Calculated properties

crystal & symmetry & system & functional & remark & result \\
\hline
freestanding graphene & - & one impact of a neutral 25 eV F atom, incident along the normal, aimed at a point 0.1 Å from the highest C atom, on a line that passes 0.10 Å from C at the top and 1.36 Å from C at the top, slab at 0 K & r2SCAN molecular dynamics & an atom too slow to escape was removed all the same; one trajectory, not a mean & final kinetic energy of the remaining atoms after 179 fs 9.44 eV; final potential energy gain after 179 fs 13.91 eV; energy transferred to the surrounding solid, modelled by damping, over the full 179 fs trajectory 2.20 eV \\
F/a-HfO$_{2}$ at 6.7 F atoms nm⁻² & - & surface F atom (bonded to Hf, and to Hf of the adsorbate; 2.1 Å below the adsorbate-free surface's top heavy atom; one of 2 alike) beside intact adsorbed HfCl4, coverage = 0.84/nm2 & HSE06 ΔSCF on r2SCAN+rVV10 geometries & its lab check passed, but had no case like this; one small patch, and a learned potential made the glass; the surface is metastable, as it has a lower form; a bond of the surface opens & F 1s binding energy (referenced to the vacuum level of the adsorbate-free surface, calibrated to one measured line) 690.96 eV \\
a-InGaO (In:Ga = 1:5) & - & Ga atom (bonded to 4 O; 3.79 Å from the defect) at interstitial H (charge -1; as a hydroxyl; nearest metals Ga at 2.3 Å, Ga at 2.6 Å, In at 2.7 Å, Ga at 2.8 Å and Ga at 3.1 Å) & r2SCAN meta-GGA & not checked against measurements; a learned potential made the glass; metals trap two of the electrons, and in HSE06 such forms are almost never as stable as charge +1; without the cell's charged background, about 0.2 eV higher per unit of positive charge; with the core hole its sign may differ & initial-state Ga 1s core-level shift (CLS) from the mean Ga binding energy in the defect-free film -0.05 eV; ΔE$_{B}$(Ga 1s, initial state) with respect to the same site in the defect-free cell -0.06 eV \\
reaction MoO(acac)2* → Mo(acac)2* + O* on Mo(111) & - & acac: acetylacetonate & harmonic transition-state theory on r2SCAN+rVV10//rev-vdW-DF2 & the same calculation in rev-vdW-DF2 missed its lab check on barriers & log10 of the rate constant of the forward reaction in s⁻¹ at 200 °C 5.1; log10 of the rate constant of the forward reaction in s⁻¹ at 300 °C 6.4; log10 of the rate constant of the forward reaction in s⁻¹ at 400 °C 7.3; common logarithm of the rate constant of the back reaction in s⁻¹ per site, at 300 °C and unit coverages 6.2 \\
gaseous BMe(OiPr) & - & name: isopropoxo(methyl)boron & binary-encounter-Bethe (BEB) theory on G0W0 levels//ωB97X-D3(BJ) & this method missed its lab check & maximum total ionisation cross section by electron impact 15.5 Å² \\
TiC & Fm-3m & interstitial P, P takes a site of C and pushes that atom out, under 1 bar of P2, if no compound forms & RPBE on rescaled r2SCAN geometries & not checked against measurements; the lowest interstitial has a host atom off its site, which may take a high barrier to reach; in the undisturbed crystal it would dissolve less, bind to vacancies more strongly and perhaps move faster & log₁₀ c$_{eq}$ (dissolved P atoms per host atom, T = 100 °C) -47.8; log₁₀ c$_{eq}$ (dissolved P atoms per host atom, T = 400 °C) -28.3; log₁₀ c$_{eq}$ (dissolved P atoms per host atom, T = 800 °C) -19.2 \\
a-InGaO (In:Ga = 3:1) & - & In atom (bonded to 5 O; to 6 O without the defect; 2.55 Å from the defect) at an O vacancy holding two H (charge 0; as two H on metals; the missing O was bonded to 2 In and 2 Ga; nearest metals Ga at 1.8 Å, In at 2.3 Å, Ga at 2.5 Å, In at 2.6 Å and Ga at 3.5 Å) & LAK on r2SCAN geometries & such values missed their lab check, which had only other elements; a learned potential made the glass; the sign means little, as η is near 1 & ¹¹⁵In quadrupolar coupling constant C_Q -217 MHz \\
MoCl$_{5}$* dissociation into MoCl$_{4}$* and Cl* on Si-terminated Mo$_{3}$Si(110) with 17.7 preadsorbed Mo atoms per nm² & - & 1.35 nm² surface supercell & r2SCAN+rVV10//rev-vdW-DF2 & the same calculation in rev-vdW-DF2 missed its lab check on clean surfaces' barriers; a reactant or product has no intact minimum; further bonds break past the saddle & transition-state energy relative to the gas-phase reactant -8.67 eV \\
(111) face of bare silver & - & ordered monolayer of the sulfonic acid C8H18O3S (R-SO3H → RSO3* + ½ H2, R = octyl), Γ = 4.63 molecules nm⁻², 1/cell & optB88-vdW on rev-vdW-DF2 geometries & not checked against measurements & ΔE$_{rxn}$ per molecule (vs uncoated surface + gas, negative if favourable) -1.83 eV \\
WS$_{2}$, 6 layers, stacked AbA BcB AbA CaC BcB CaC & - & stacking written from the bottom layer up, anion sites capitalized & HSE06-D3(BJ) on r2SCAN+rVV10 geometries & not checked against measurements & ΔV (top vacuum − bottom vacuum) 52.1 mV; out-of-plane dipole moment per unit area P_2D (positive upward) 0.461 pC/m \\
aqueous cleavage of the Si-O bond of Si(CH3)3-OH (a cluster model of a low-k organosilicate) by OH⁻ & - & with 3 extra explicit water molecules and 1 M etchant, via an associative route & DLPNO-CCSD(T)/CBS//B3LYP-D4 plus ωB97M-V/SMD solvation & this method missed its lab check & Gibbs energy change ΔG for forming the prereaction complex from the separated reactants at 25 °C 3.8 kJ/mol; ΔG of TS1 for Si-O bond formation at 25 °C with respect to the separate reactants 76.2 kJ/mol; free energy of the adduct intermediate relative to the isolated reactants at 25 °C 61.2 kJ/mol; Gibbs energy of the Si–O cleavage transition state (TS2) at 25 °C measured from the reactants at infinite separation 79.0 kJ/mol; relative Gibbs energy of the post-reaction complex (25 °C, separated reactants as zero) 4.6 kJ/mol \\
a-InZnO (In:Zn = 1:3) & - & In atom (with a share of the trapped electrons; neighbours O at 2.14, 2.19 and 2.22 Å; nearest metal In at 2.86 Å; 1.79 Å from the defect) at an O vacancy (charge 0; the missing O was bonded to 3 In and 1 Zn; nearest metals In at 1.8 Å, In at 2.0 Å, Zn at 2.5 Å, In at 2.7 Å and In at 3.5 Å) & r2SCAN ΔSCF & not checked against measurements; a learned potential made the glass; it may ionize in a larger cell & E$_{B}$(In 3d) − ⟨E$_{B}$(In 3d, defect-free film)⟩ -0.49 eV \\
initially clean a-Al$_{2}$O$_{3}$ with substitutional S_O at an areal density of 14.4 nm⁻² & - & surface unit cell of 1.11 nm² & r2SCAN+rVV10 & a rebuilt layer, which a real surface needn't reach; one patch of a glass that a learned potential made; the slab may be too thin & change in vacuum level on surface modification, aligned to the potential in the slab interior 1.15 eV \\
4H-silicon carbide & - & substitutional phosphorus impurity at the carbon site adjacent to an oxygen interstitial defect, 4H, quasi-cubic C site, q = 0, S = 1/2, approx. C1 symmetry & DD-PBE0 on HSE06 geometries & this charge is never the stable one; probably depends on the cell's size; sensitive to the k-mesh & total spin-up minus spin-down population of the C atoms 0.28 electrons; total spin-up minus spin-down population of the O atoms 0.02 electrons; total spin-up minus spin-down population of the P atoms 0.06 electrons; total spin-up minus spin-down population of the Si atoms 0.65 electrons \\
bare β-Si3N4(0001) & - & surface Si atom (bonded to 3 N, and to C of the adsorbate; 0.2 Å below the adsorbate-free surface's top heavy atom) beside intact adsorbed C2H4, coverage 0.67 per nm² & r2SCAN+rVV10 & the surface is metastable, as it has a lower form & length of the shortest silicon–nitrogen bond 1.64 angstrom; longest Si–N bond 1.85 angstrom; silicon–carbon bond distance to the adsorbate 1.89 angstrom \\
zircon (ZrSiO$_{4}$) & - & substitutional lanthanum impurity at the zirconium site adjacent to a vacancy on the oxygen sublattice, charge -1, atom: O with 1 Si at 1.61 Å, 1 Zr at 2.17 Å and 1 La at 2.36 Å, 2.4 Å from the defect & r2SCAN meta-GGA & the vacancy's electrons may be shared out unevenly & net Bader charge on O in the ground state -1.49 e; shift in the QTAIM atomic charge of O from its value in the defect-free crystal -0.01 e \\
Mo at the Rh(111)/TaN(0001) coincidence interface with N-terminated WC-type TaN & - & one solute atom per 1.00 nm², with TaN strained 1.5% and 1.5% to fit a 16:13 surface-cell match at 13.9° rotation & r2SCAN meta-GGA & not checked against measurements; an idealized interface, with no sites tried inside the TaN; the host has moments that may be an artifact; the fracture surfaces are metastable & free-surface segregation energy, solute on the TaN fracture surface, referenced to a substitutional site in bulk rhodium (negative if bound) 0.18 eV \\
amorphous Ga-Zn oxide (Ga:Zn = 2:1) & - & H atom (neighbours Ga at 1.59 Å (which has 3 O), Zn at 1.92 Å (4 O); nearest O at 2.54 and 2.72 Å) at an O vacancy holding one H (charge +1; as H on metal; the missing O was bonded to 2 Ga and 1 Zn; nearest metals Ga at 1.7 Å, Zn at 2.0 Å, Ga at 2.5 Å, Zn at 2.9 Å and Ga at 3.1 Å) & HSE06 on r2SCAN geometries & such values missed their lab check, which had only other elements; a learned potential made the glass; includes a lasting rearrangement of the glass & ²H quadrupole coupling constant C_Q 0.075 MHz; asymmetry parameter η of the electric field gradient tensor 0.26 \\
a-GaZnO (Ga:Zn = 1:2) & - & O atom (bonded to 2 Ga and 1 Zn at 1.83 to 2.03 Å) (the lower in coupling of 2 such), defect-free, melt-quenched sample 6 & LAK on r2SCAN geometries & such values missed their lab check; a learned potential made the glass & oxygen-17 quadrupolar coupling C_Q 5.36 MHz \\
reaction Sc(MeCp)3* → Sc(MeCp)2* + (MeCp)* on Al/Sc-terminated Al3Sc(111) precovered with 2.0 (MeCp) per nm² & - & 2.03 nm² surface supercell & r2SCAN+rVV10//rev-vdW-DF2 & the same calculation in rev-vdW-DF2 missed its lab check on clean surfaces' barriers; the barrier may be too high, as the path starts above the reactants' lowest state; the surface itself rearranges; the layer rearranges into a higher form than its reference, and a lower one may exist; any barrier to entering the layer is left out; no saddle, and the path may rise further & barrier along the proposed path, relative to the gas-phase reactant -0.58 eV \\
hexagonal lanthana & P$\bar{3}$m1, no. 164 & substitutional germanium impurity at the lanthanum site, overall spin moment 1 μB when the defect charge is -2, 0 μB when it is -3 & HSE06 hybrid DFT & one charge is never the lowest (negative U); it has rearranged away from the named sites; such values missed their lab check & Franck–Condon energy E$_{FC}$ in final charge state -2, from the ground-state geometry of initial charge state -3 0.90 eV; dimensionless Huang–Rhys coupling constant S for the defect relaxing in charge state -2 from its charge -3 geometry 36; ħω_eff, charge state q = -2, along the -2/-3 configuration coordinate 19 meV; Franck–Condon energy E$_{FC}$ in final charge state -3, from the ground-state geometry of initial charge state -2 0.95 eV; dimensionless Huang–Rhys coupling constant S for the defect relaxing in charge state -3 from its charge -2 geometry 35; ħω_eff, charge state q = -3, along the -2/-3 configuration coordinate 21 meV \\
gaseous SiF3(dmp) & - & name: (3-dimethylaminopropyl)trifluorosilane & G0W0@ωB97X-D3(BJ)//ωB97X-D3(BJ) & - & vertical ionization energy from occupied level 1 (counted from the HOMO, degenerate levels as one) 10.3 eV; vertical ionization energy from occupied level 2 (counted from the HOMO, degenerate levels as one) 11.8 eV; vertical ionization energy from occupied level 3 (counted from the HOMO, degenerate levels as one) 12.5 eV; vertical ionization energy from occupied level 4 (counted from the HOMO, degenerate levels as one) 12.8 eV; vertical ionization energy from occupied level 5 (counted from the HOMO, degenerate levels as one) 13.5 eV; vertical ionization energy from occupied level 6 (counted from the HOMO, degenerate levels as one) 13.7 eV \\
MgO & Fm-3m & N on O's site, net spin 1 μB at charge +4 and 0 μB at charge +3 & HSE06 hybrid DFT & it has rearranged away from the named sites; an unsure charge correction; such values missed their lab check & 0 K emission peak width (FWHM) for capture of a CBM electron by the +4 charge state 0.83 eV \\
HZO (HfZrO$_{4}$) & P2$_{1}$, no. 4 & potassium interstitial defect, alloy with ordered site occupancies & DD-RSH-CAM & this charge state isn't settled & K–O nearest-neighbour bond length for charge -1 2.28 angstrom; K–O nearest-neighbour bond length for charge -4 2.24 angstrom; K–O nearest-neighbour bond length for charge -5 2.23 angstrom \\
dangling bond on a Ge atom back-bonded to two Ge and one Si, near the interface between SiO$_{2}$ and unstrained Si$_{0.25}$Ge$_{0.75}$(001) & - & 0.5 Å into the Si0.25Ge0.75 from interface 2, total charge 0, reaction: Ge• + HCl → Ge-Cl + H & HISS & one path at one site in one model; a route with other bond changes is lower; not checked against measurements & E$_{a}$,fwd 1.33 eV; activation energy for the reverse reaction, E$_{a}$,r 0.19 eV \\
bare Ru(0001) slab & - & one impact of a neutral 75 eV Ar atom, 0° incidence, aimed 0.1 Å from the midpoint of the widest opening between the uppermost atoms, line of flight 1.46 Å from a top-layer Ru atom and 1.58 Å from a second top-layer Ru atom, T$_{slab}$ = 0 K & r2SCAN molecular dynamics & not checked against measurements; a longer run might end differently; not converged with the k-mesh; one trajectory, not a mean & number of ruptured slab bonds left unhealed between the remaining atoms after relaxation 8; number of bonds created between the surviving slab atoms after relaxation 5 \\
gaseous BMe2(CH2Ph) & - & name: (benzyl)dimethylborane & binary-encounter-Bethe (BEB) theory on Hartree-Fock orbitals with an ωB97M-V threshold & not checked against measurements & energy of the electron-impact ionisation cross-section maximum 74 eV \\
a-InZnO (In:Zn = 5:1) & - & O atom (bonded to 3 In; 3.46 Å from the defect) at an O vacancy holding two H (charge 0; as two H on metals; the missing O was bonded to 3 In; nearest metals In at 2.0 Å, In at 2.1 Å, In at 2.2 Å, In at 3.3 Å and Zn at 3.3 Å) & r2SCAN meta-GGA & such values missed their lab check; a learned potential made the glass & oxygen-17 quadrupolar coupling C_Q 3.55 MHz; asymmetry parameter η of the electric field gradient tensor 0.48 \\
CH3C(C)NC(CH2)NC(CH2)CH2 adsorbed on Al/Cu-terminated η2-CuAl(001) (axes b < c < a) & - & - & RPBE//rev-vdW-DF2 & the same calculation in rev-vdW-DF2 missed its lab check & formation energy referenced to gas-phase CH$_{4}$, NH$_{3}$ and H$_{2}$ 11.86 eV \\
zirconium disilicide (ZrSi$_{2}$) & Cmcm, no. 63 & rhenium interstitial defect & RPBE on r2SCAN geometries & not checked against measurements & solution energy of Re relative to bulk Re 0.65 eV \\
a-GaZnO (Ga:Zn = 1:5) & - & O atom (neighbours Zn at 1.93 Å (which has 4 O), Zn at 1.96 Å (4 O), Zn at 1.99 Å (5 O), Zn at 2.10 Å (5 O)), defect-free quenched configuration #3, spectral broadening 1 eV, measured ZnO peak used as the energy calibration standard & r2SCAN with a full core hole & not checked against measurements; a learned potential made the glass & oxygen K-edge photoabsorption cross section at peak 1 of 3 1.01 Mb; σ$_{abs}$ at O K-edge peak 2 of 3 0.90 Mb; σ$_{abs}$ at the 3rd of 3 O K-edge peaks 0.46 Mb \\
boron phosphide (BP) & F$\bar{4}$3m, no. 216 & interstitial Li at the coherent twin boundary on (111), ortho-twin, in the +1 charge state & HSE06 on r2SCAN geometries (VASP) & not checked against measurements; uncertain by about 0.005 eV from the potential step across the fault & minimum segregation energy over sites in the planar fault, for the side of the polar fault on which the defect has the lower energy, negative if bound to the fault 0.014 eV \\